## CsRbAt2 (R-3m)
derived from r2SCAN and from the RPA on the volume (on PBEsol's orbitals) results
decrease in size with the random phase approximation: 4.2 %